DFT results

DFT-PBEsol predicts that Pd₇Al₃ in C2/m, #12 (biaxially strained by -1.6% in the (010) plane) has a density of states N(E) averaged over approximately E_F ± 0.2 eV of 0.307 states/eV per atom, an energy relative to the unstrained structure of 5.301 meV atom⁻¹ and an average in-plane normal stress (+ tensile, − compressive) of -3.866 GPa.

WC gives CePt in Pm-3m a density of states N(E) averaged over approximately E_F ± 0.2 eV of 3.103 states/eV per atom, a mean carrier speed at the Fermi energy of 1.869 10⁵ m/s and a highest spin magnetic moment among all atomic sites of 0.016 μ_B.

DFT-HSE06 gives wurtzite-stannite Cu2HgGeS4 in Pmn21 (+0.75% biaxial strain in the (010) plane) a longest Ge–X distance (X = first-shell neighbor) of 2.243 angstrom and a strain along the (010) plane normal of -0.638 %.

rev-vdW-DF2 predicts that Zr₂GePTe₂ in P4̄m2, #115 has a lowest optical-branch frequency at the BZ center (negative for an imaginary mode) of 65.58 1/cm, a R(589 nm) of 46.43 %, a n at 589 nm of 4.125, a k (589 nm) of 2.130, a n at 193 nm of 1.565 and a k (193 nm) of 2.271.

DFT-PBEsol gives RuWMoO8 in Cm (+1.5% biaxial strain in the (100) plane) (remark: doubtful) an energy relative to the unstrained structure of 8.145 meV atom⁻¹.

DFT-r2SCAN gives Y₃GaSe₂ in Immm, #71 a density of states N(E) averaged over approximately E_F ± 0.4 eV of 0.241 states/eV per atom.

MACE-MPA-0+D3(BJ) (machine-learned potential) predicts that C₃H₁₀Cl₂N₂O₄ in P1̄, #2 has an E_form of -0.33 eV per atom.

HSE06+D3(BJ) gives rhombohedral phosphorus (-3% (0001) biaxial strain, out-of-plane dimension fixed) a computed bandgap energy of 0.00 eV. Experiment gives unstrained P (black phosphorus) a band gap of 0.3 eV (multilayer).

N12 gives In4Al3P5As2 in R3m (at 4 GPa) (remark: doubtful: the result may owe much to the strain of another method's geometry) a computed min. direct gap of 1.258 eV.

DFT-r2SCAN gives Ba₅Mg in C2/m, #12 a volume of 57.9 Å³ per atom.

DFT (LDA) predicts that LiCoC₄O₄ in P4̄3m, #215 (under an applied pressure of 6 GPa) has a volume of 14.9 Å³ per atom.

HSE12s predicts that Au₂CdSiTe₄ in I4̄2m, #121 has a volume of 30.7 Å³ per atom.

HSE03 gives Mn6NiBi2 in P-62m (remark: doubtful) a net magnetic moment μ of 0.05 Bohr magnetons per atom.

DFT-r2SCAN predicts that HfNiGe in P4/nmm, #129 has a density of states N(E) averaged over approximately E_F ± 0.2 eV of 0.413 states/eV per atom.

rVV10 predicts that C₁₀H₁₀Br₄N₂Pt in C2/m, #12 (cell parameters taken from C₁₀H₁₀Cl₄N₂Pt) has a mean NN distance of 1.354 angstrom and a mean Br-site bond distance (CN = 5) of 2.616 angstrom.

DFT-PBEsol predicts that HfTi₂VN₄ in Cm, #8 (cell parameters taken from HfZr₂VN₄) has a density of states N(E) averaged over approximately E_F ± 0.4 eV of 0.507 states/eV per atom and a highest spin magnetic moment among all atomic sites of 1.213 μ_B.

rev-vdW-DF2 gives InAl₃P₄ in P3m1, #156 a volume of 21.9 Å³ per atom.

DFT-PBEsol gives Rb₂AgRuF₆ in Fm3̄m, #225 an E_form of -1.95 eV per atom.

r²SCAN+D4 predicts that Cu₃AgAl₄O₈ in R3̄m, #166 has a volume of 10.1 Å³ per atom.

DFT-PBEsol predicts that LuPd₃B in Pm3̄m, #221 has a density of states N(E) averaged over approximately E_F ± 0.2 eV of 0.584 states/eV per atom.

PET-OMat-S (machine-learned potential) gives CoNiGa2 in Pm an E_form of -0.17 eV per atom.

PET-MAD-S 1.6 (machine-learned potential) gives Mg2Ag3PdAl4 in P1 (+1.6% uniaxial strain along [100]) (remark: doubtful) an energy relative to the unstrained structure of 1.392 meV atom⁻¹ and a uniaxial stress (+ tensile, − compressive) of 1.602 GPa.

HSE03 gives Sc₃Rh₂Pt in P4/mmm, #123 a volume of 16.9 Å³ per atom.

MS-PBEl predicts that LaY₄ in Cmmm, #65 has a volume of 34.4 Å³ per atom.